Calculated properties

Compound  Case  Functional  Remark  Result
amorphous In2O3  Ni at an interstitial site, mean over sites  DFT (r2SCAN)  the same calculation in HSE06 failed its lab check; a learned potential made the glass  trap level E_t − E_v (4+/3+) -0.41 eV; trap level E_t − E_v (3+/2+) 0.58 eV
amorphous La2Si2O7  C on Si's site, mean over sites  hybrid DFT (HSE06)  this method failed its lab check; a learned potential made the glass; the carrier often lies away from the defect  trap level E_t − E_v (+/0) 0.95 eV; trap depth E_c − E_t (+/0) 4.88 eV
amorphous HfO2  Y on Hf's site, mean over sites  hybrid DFT (HSE06)  this method failed its lab check; a learned potential made the glass  trap level E_t − E_v (0/-) 0.92 eV; trap depth E_c − E_t (0/-) 4.70 eV
amorphous Al2SiO5  Cr substituting for Si, mean over sites  DFT (r2SCAN)  the same calculation in HSE06 failed its lab check; a learned potential made the glass  trap level E_t − E_v (2+/+) -0.55 eV; trap level E_t − E_v (+/0) 0.67 eV; trap level E_t − E_v (0/-) 2.27 eV; trap level E_t − E_v (-/2-) 4.22 eV
amorphous Y2O3  Mo substituting for Y, mean over sites  hybrid DFT (HSE06)  this method failed its lab check; a learned potential made the glass  trap level E_t − E_v (0/-) 4.33 eV; trap depth E_c − E_t (0/-) 0.86 eV
amorphous InGaZnO4  Ni on Ga's site, mean over sites  DFT (r2SCAN)  the same calculation in HSE06 failed its lab check; a learned potential made the glass  trap level E_t − E_v (+/0) 0.04 eV; trap level E_t − E_v (0/-) 1.22 eV
amorphous ZrO2  Ag on Zr's site, mean over sites  DFT (r2SCAN)  the same calculation in HSE06 failed its lab check; a learned potential made the glass  trap level E_t − E_v (0/-) 0.32 eV; trap level E_t − E_v (-/2-) 1.32 eV; trap level E_t − E_v (2-/3-) 1.74 eV
amorphous Al2O3  Pb substituting for Al, mean over sites  DFT (r2SCAN)  the same calculation in HSE06 failed its lab check; a learned potential made the glass  trap level E_t − E_v (+/0) 1.28 eV; trap level E_t − E_v (0/-) 1.10 eV; trap level E_t − E_v (+/-) 1.19 eV
amorphous SrTiO3  H substituting for O, mean over sites  DFT (r2SCAN)  the same calculation in HSE06 failed its lab check; a learned potential made the glass  trap level E_t − E_v (+/0) 3.28 eV; trap level E_t − E_v (0/-) 3.57 eV; trap level E_t − E_v (+/-) 3.43 eV
amorphous La2O3  Au at an interstitial site, mean over sites  hybrid DFT (HSE06)  this method failed its lab check; a learned potential made the glass  trap level E_t − E_v (3+/2+) 1.67 eV; trap depth E_c − E_t (3+/2+) 3.07 eV; trap level E_t − E_v (2+/+) 1.05 eV; trap depth E_c − E_t (2+/+) 3.68 eV; trap level E_t − E_v (+/0) 3.46 eV; trap depth E_c − E_t (+/0) 1.27 eV
amorphous Al2MgO4  Os substituting for Mg, mean over sites  DFT (r2SCAN)  the same calculation in HSE06 failed its lab check; a learned potential made the glass  trap level E_t − E_v (3+/2+) 0.29 eV; trap level E_t − E_v (2+/+) 1.33 eV; trap level E_t − E_v (+/0) 2.45 eV; trap level E_t − E_v (0/-) 3.46 eV
amorphous SiN1.333  Pt substituting for Si, mean over sites  hybrid DFT (HSE06)  this method failed its lab check in oxides; a learned potential made the glass; the carrier often lies away from the defect  trap level E_t − E_v (+/0) 0.52 eV; trap depth E_c − E_t (+/0) 3.68 eV; trap level E_t − E_v (+/-) 0.86 eV; trap depth E_c − E_t (+/-) 3.35 eV
amorphous ZnSnO3  O vacancy, mean over sites  hybrid DFT (HSE06)  this method failed its lab check; a learned potential made the glass  trap level E_t − E_v (+/0) 2.04 eV; trap depth E_c − E_t (+/0) 0.48 eV; trap level E_t − E_v (2+/0) 2.47 eV; trap depth E_c − E_t (2+/0) 0.04 eV
amorphous Si4N2O5  Ni substituting for Si, mean over sites  hybrid DFT (HSE06)  this method failed its lab check in oxides; a learned potential made the glass; HSE06 spreads holes too much in silica; the carrier often lies away from the defect  trap level E_t − E_v (+/0) 0.28 eV; trap depth E_c − E_t (+/0) 5.18 eV
amorphous Al2HfO5  Sb substituting for Hf, mean over sites  hybrid DFT (HSE06)  this method failed its lab check; a learned potential made the glass  trap level E_t − E_v (+/0) 3.18 eV; trap depth E_c − E_t (+/0) 2.55 eV; trap level E_t − E_v (0/-) 2.54 eV; trap depth E_c − E_t (0/-) 3.19 eV; trap level E_t − E_v (+/-) 2.86 eV; trap depth E_c − E_t (+/-) 2.87 eV
amorphous Si2N2O  H substituting for O, mean over sites  hybrid DFT (HSE06)  this method failed its lab check in oxides; a learned potential made the glass  trap level E_t − E_v (+/0) 2.64 eV; trap depth E_c − E_t (+/0) 2.05 eV; trap level E_t − E_v (0/-) 2.26 eV; trap depth E_c − E_t (0/-) 2.43 eV; trap level E_t − E_v (+/-) 2.45 eV; trap depth E_c − E_t (+/-) 2.24 eV
amorphous Hf2Si2N2O5  Zn substituting for Si, mean over sites  hybrid DFT (HSE06)  this method failed its lab check in oxides; a learned potential made the glass  trap level E_t − E_v (0/-) 1.36 eV; trap depth E_c − E_t (0/-) 3.02 eV; trap level E_t − E_v (-/2-) 1.41 eV; trap depth E_c − E_t (-/2-) 2.98 eV; trap level E_t − E_v (0/2-) 1.38 eV; trap depth E_c − E_t (0/2-) 3.00 eV
amorphous TiO2  Si substituting for Ti, mean over sites  hybrid DFT (HSE06)  this method failed its lab check; a learned potential made the glass  trap level E_t − E_v (+/0) 1.03 eV; trap depth E_c − E_t (+/0) 3.22 eV
amorphous WO3  interstitial O, mean over sites  DFT (r2SCAN)  the same calculation in HSE06 failed its lab check; a learned potential made the glass  trap level E_t − E_v (+/0) 1.27 eV; trap level E_t − E_v (0/-) 1.72 eV; trap level E_t − E_v (-/2-) 0.70 eV; trap level E_t − E_v (+/-) 1.50 eV; trap level E_t − E_v (0/2-) 1.21 eV; trap level E_t − E_v (+/2-) 1.23 eV
amorphous SiO2  C substituting for Si, mean over sites  DFT (r2SCAN)  the same calculation in HSE06 failed its lab check; a learned potential made the glass  trap level E_t − E_v (+/0) 0.07 eV; trap level E_t − E_v (0/-) 6.17 eV; trap level E_t − E_v (-/2-) 5.51 eV; trap level E_t − E_v (0/2-) 5.84 eV
amorphous GeO2  Ni substituting for Ge, mean over sites  hybrid DFT (HSE06)  this method failed its lab check; a learned potential made the glass  trap level E_t − E_v (+/-) 1.80 eV; trap depth E_c − E_t (+/-) 3.43 eV
amorphous Ta2O5  Cd substituting for Ta, mean over sites  hybrid DFT (HSE06)  this method failed its lab check; a learned potential made the glass  trap level E_t − E_v (-/2-) 2.60 eV; trap depth E_c − E_t (-/2-) 2.29 eV; trap level E_t − E_v (2-/3-) 1.54 eV; trap depth E_c − E_t (2-/3-) 3.34 eV; trap level E_t − E_v (-/3-) 2.07 eV; trap depth E_c − E_t (-/3-) 2.82 eV
amorphous Nb2O5  Sb substituting for Nb, mean over sites  hybrid DFT (HSE06)  this method failed its lab check; a learned potential made the glass  trap level E_t − E_v (0/-) 3.96 eV; trap depth E_c − E_t (0/-) 0.35 eV; trap level E_t − E_v (-/2-) 2.39 eV; trap depth E_c − E_t (-/2-) 1.92 eV; trap level E_t − E_v (0/2-) 3.17 eV; trap depth E_c − E_t (0/2-) 1.14 eV
amorphous LaAlO3  Te substituting for Al, mean over sites  DFT (r2SCAN)  the same calculation in HSE06 failed its lab check; a learned potential made the glass  trap level E_t − E_v (3+/2+) 1.29 eV; trap level E_t − E_v (2+/+) 0.34 eV; trap level E_t − E_v (+/0) 2.79 eV; trap level E_t − E_v (3+/+) 0.81 eV